First-principles data

formula; case; method; remark; infrared band strength per cell for out-of-plane polarisation [km/mol]
otherwise H-terminated Si(110); band of the antisymmetric deformation of SiH3 bonded to Si (2 modes per cell) at the reacting site after the step SiH3Cl(g) → SiH3* + Cl* (at two bonded surface atoms (bare Si and bare Si)), lateral cell size 1.3 nm²; DFT-PBEsol; "not checked against measurements; the product may have lower forms"; 2.1
(101)-oriented alpha-cristobalite SiO₂ with 4.9 Q3 Si-OH surface sites per nm²; "band of the Hf-O stretch of OH bonded to Hf (mixed with the Zr-O stretch of O bonded to Hf and Zr; one mode per cell) at the reacting site after the step Hf-O-H* + ZrCl4 → Hf-O-ZrCl3* + HCl (earlier: HfCl4 binds at O-H and loses Cl as HCl, then H2O replaces the grafted group's Cl with OH, releasing HCl (three times)), lateral cell size 1.6 nm²"; DFT-PBEsol; "not checked against measurements; the product may have lower forms"; 7.7
Al₂O₃ (amorphous, surface OH: 7.2 nm⁻²); "band of the bend of OH bonded to Al (mixed with the Al-O stretch of OH bonded to Al; the higher in wavenumber of 2 such; 2 modes per cell), lateral cell size 1.1 nm²"; DFT-PBEsol; "not checked against measurements; one small patch, and a learned potential made the glass"; 4.1
Mo(110), with half a layer of O in threefold hollows (2×1); "band of the antisymmetric Mo-O stretch of O bonded to three Mo (the lower in wavenumber of 2 such; 8 modes per cell), lateral cell size 1.1 nm²"; r2SCAN+rVV10; not checked against measurements; 3.1